DFT results

C2H2* on Si-terminated Mo3Si(110)
functional: detailed balance with unit sticking on r2SCAN+rVV10//rev-vdW-DF2
remark: the same calculation in rev-vdW-DF2 missed its lab check on binding energies
log₁₀ of the desorption rate coefficient in s⁻¹ at 200 °C: -8.1
log₁₀ of the desorption rate coefficient in s⁻¹ at 300 °C: -3.8
log₁₀ of the desorption rate coefficient in s⁻¹ at 400 °C: -0.7

standard-density a-SiO2 network prepared by the bond-switch technique, reaction Si-O + HF → Si-F + H-O of one molecule with one Si-O bond, a single 1.64 Å bond, picked for its low product energy, between the attacked Si (bound to 4 O) and the leaving O (bound to 2 Si, bond angle 143°)
functional: r2SCAN+rVV10
remark: the glass is a bond-switching model
calculated gamma-point energy gap of the simulation cell before exposure to the molecule: 6.28 eV
calculated HOMO–LUMO gap of the reactant-complex cell at Γ: 6.27 eV
calculated gamma-point energy gap of the simulation cell at the TS geometry: 6.19 eV
calculated product-state energy gap of the cell at the Gamma point: 6.24 eV

CuAu-I GaAlAs2, Cd substituting for Ga, chemically ordered alloy
functional: hybrid DFT (HSE06)
remark: not checked against measurements
most positive stable charge state: 0.00 e
lowest stable charge state: -1 e

clean W(110), HfCl4 adsorbed on a full inhibitor layer of 1,3-diisopropylimidazol-2-ylidene (bound by IiPr → C9H15N2* + ½ H2; 1.3 per nm²), in-plane cell area 1.48 nm²
functional: r2SCAN+rVV10
remark: not checked against measurements
adsorption energy for molecular (undissociated) adsorption, negative if favourable: -2.37 eV

the reaction CH3NHCHCH2* → CH3NHCCH2* + H* on Rh(111)
functional: r2SCAN+rVV10//rev-vdW-DF2
remark: not checked against measurements; the slab's lower magnetic state isn't used
reaction energy E_rxn, non-interacting separate adsorbates: -0.09 eV

a-InGaZnO4 (low density, 5.24 g/cc), O atom (neighbours Ga at 1.92 Å (which has 4 O), Ga at 1.94 Å (4 O), Zn at 2.00 Å (3 O), Zn at 2.34 Å (4 O); 2.68 Å from the defect) at an O vacancy (charge 0; the missing O was bonded to 2 In and 2 Zn; nearest metals In at 1.7 Å, Zn at 1.9 Å, In at 2.1 Å, Zn at 2.1 Å and Ga at 3.4 Å)
functional: r2SCAN with half a core hole
remark: such values missed their lab check; a learned potential made the glass
O K-edge absorption onset shift relative to the same atom without the defect: -0.37 eV
defect-induced shift of the same atom's O K-edge absorption centroid: -0.40 eV

silicon (Si), O-S pair (O_i–S_Si), charge +1, spin 1/2, about C1 symmetry, nucleus: Si with 4 Si at 2.35 to 2.36 Å, 5.75 Å from the atom with the most spin
functional: hybrid DFT (HSE06)
remark: the isotropic part lacks core polarization
isotropic HFCC of ²⁹Si: -27.8 MHz
b(²⁹Si) (A∥ = a + 2b): -1.95 MHz

TaN (P-6m2), Si migration by the vacancy mechanism, on N's site, paired with a vacancy of N
functional: DFT (r2SCAN)
remark: this method missed its lab check; may not be converged with the cell's size
activation energy for diffusion with a frozen-in vacancy concentration: 4.08 eV

hcp Ru(0001) / 4 atomic planes of bcc Ta(110) / hcp Ru(0001) junction, layers given from bottom to top, coincidence supercell of 11:9:11 surface cells, strain ≤ 0.1%, close-packed directions rotated by 5° then 5° from one crystal to the next
functional: LAK + Landauer transport
remark: the same calculation in r2SCAN missed its lab check on sharp joins of pure metals; an idealized interface
specific resistance (resistance × area): 1.37 fΩ m²
average reflection probability R: 69.9 %
Landauer conductance per unit area: 0.5102 ×10¹⁵ S/m²

clean Mo(110), Cl atom (bonded to Si, and to Mo of the surface; one of 3 alike) of intact adsorbed SiCl4, coverage 0.89 × 10¹⁴ cm⁻²
functional: PBEsol ΔSCF on r2SCAN+rVV10 geometries
remark: its lab check passed, but had no case like this; at best metastable, as a reacted form is lower
Cl 2p3/2 core-electron binding energy (CEBE) from EF on a scale anchored to one measured line: 200.69 eV

an O vacancy in amorphous In-Ga oxide (In:Ga = 1:2), 180-atom sample no. 4, Fermi level at the conduction band minimum, against ½O2
functional: HISS
remark: a learned potential made the glass; not checked against measurements; corrected for the glass's own relaxation
lowest defect formation energy over all sites, charge state +2: 3.49 eV

t-ZrO2 (100) slab in vacuum (P42/nmc, 8 cation layers), planes indexed using lattice constants 3.6, 3.6, 5.2 Å, after adsorption of 3 NH3 on each face of the 37 Å² cell
functional: r2SCAN on r2SCAN+rVV10 geometries
remark: not checked against measurements; rough, as the bare film leaves this phase
mean NH3 uptake energy per molecule, relative to the adsorbate-free film (negative if downhill): -0.756 eV